{"compound": "KNa2AsO4", "space_group": "I-42m", "system": "(100) surface, 8.6 Å film", "method": "DFT-LDA", "ionization energy [eV]": 6.24}
{"compound": "bismuth monophosphide (BiP)", "space_group": "R3m", "system": "(112̄0) surface, 12.2 Å thick layer", "method": "HSE06 hybrid DFT", "ionization energy [eV]": 4.80}
{"compound": "ordered Sn₀.₅Ge₀.₅S", "space_group": "Pmc2₁", "system": "atomically thin sheet, 3-layer stack", "method": "DFT-LDA", "remark": "doubtful", "ionization energy [eV]": 3.85}
{"compound": "Li1 Rb1 S1", "space_group": "P4/nmm", "system": "(1 0 0) surface, 8.7 Å thick layer", "method": "DFT (PBE)", "ionization energy [eV]": 3.43}
{"compound": "R-diniobium pentoxide", "space_group": "C2/m", "system": "(1 0 0) surface, 19.3 Å thick layer", "method": "RPBE", "ionization energy [eV]": 5.39, "experiment": "Nb2O5 (phase not stated): ionisation energy = 7.79 eV"}
{"compound": "rhombohedral CrCl3", "space_group": "R-3", "system": "sheet, 1 layer", "method": "DFT-LDA", "ionization energy [eV]": 6.38}
{"compound": "hafnium(IV) oxide (HfO₂)", "space_group": "P4₂/nmc", "system": "(1 0 1) surface, 11.7 Å thick layer", "method": "rSCAN", "ionization energy [eV]": 7.17}
{"compound": "Ge1 S1 Se1", "space_group": "P3m1", "system": "atomically thin sheet, 3-layer stack", "method": "r²SCAN+D3(BJ)", "remark": "doubtful", "ionization energy [eV]": 5.55}
{"compound": "Al1 As3 Ga2", "space_group": "Imm2", "system": "(1 0 0) surface, 8.0 Å thick layer", "method": "HSE06@PBE", "ionization energy [eV]": 5.49}
{"compound": "ordered In₀.₅Ga₀.₅P", "space_group": "P3m1", "system": "(112̄0) surface, 4.0 Å thick layer", "method": "revPBE", "ionization energy [eV]": 5.60}
{"compound": "GeSiO4", "space_group": "P21/c", "system": "(010) surface, 6.5 Å film", "method": "DFT (PBEsol)", "ionization energy [eV]": 8.53}
{"compound": "Ga1 In2 Se3", "system": "atomically thin sheet", "method": "DFT (PBE)", "ionization energy [eV]": 5.71}
{"compound": "ordered Ge₀.₂₅Si₀.₇₅", "space_group": "P3m1", "system": "(112̄0) surface, d_slab = 7.7 Å, hydrogen termination", "method": "HSE06@PBE", "ionization energy [eV]": 5.21}
{"compound": "diantimony trisulfide (Sb₂S₃)", "space_group": "R3̄m", "system": "atomically thin sheet, number of layers: 1", "method": "r2SCAN meta-GGA", "ionization energy [eV]": 5.95}
{"compound": "2H-aluminum monophosphide", "system": "(101̄0) surface, 13.5 Å thick layer", "method": "rSCAN", "ionization energy [eV]": 6.00}
{"compound": "SnSiO4", "system": "(100) film, about 9 Å thick (on the ordered crystal's own axes), with Se for the outermost O", "method": "WC", "ionization energy [eV]": 5.01}
{"compound": "cadmium dichloride (CdCl₂)", "space_group": "R3̄m", "system": "atomically thin sheet, 3-layer stack", "method": "r²SCAN+D3(BJ)", "ionization energy [eV]": 8.34}
{"compound": "boron thiophosphate (BPS₄)", "space_group": "I4̄", "system": "(1 0 0) surface, 13.2 Å thick layer", "method": "r2SCAN meta-GGA", "ionization energy [eV]": 5.79}
{"compound": "3R-MoSSe", "system": "atomically thin sheet, 4-layer stack", "method": "PBE+D3(BJ)", "remark": "doubtful", "ionization energy [eV]": 5.72}
{"compound": "ordered RbBr₀.₅I₀.₅", "space_group": "P4/mmm", "system": "(1 1 0) surface, 17.7 Å thick layer", "method": "HSE06@PBE", "ionization energy [eV]": 6.43}
{"compound": "gallium mononitride (GaN)", "system": "slab model of the (001) surface, with a thickness of about 8 Å", "method": "DFT (PBEsol)", "ionization energy [eV]": 4.72}
{"compound": "MgV2O6", "space_group": "C2/m", "system": "(010) surface, 3.5 Å film", "method": "DFT (PBEsol)", "ionization energy [eV]": 7.42}
{"compound": "As1 Ga1 In2 P2", "space_group": "Imm2", "system": "(0 1 0) surface, 6.1 Å thick layer", "method": "DFT (PBEsol)", "ionization energy [eV]": 4.90}
{"compound": "As1 Hg2 I1", "space_group": "R3m", "system": "(112̄0) surface, 8.9 Å thick layer", "method": "DFT-LDA", "ionization energy [eV]": 5.34}